Calculated properties

CuZrGe2 (space group P4/nmm) by r²SCAN → shear modulus 79 GPa, Young's modulus 196 GPa
Ti3Sn (space group Cmcm) by r²SCAN → shear modulus 50 GPa, Young's modulus 131 GPa